First-principles data

Q: What does PBEsol+D3(BJ) give for the (10-11) surface of Ca3Sn in P63/m (12.4 Å film)?
A: The vacuum work function is 3.21 eV.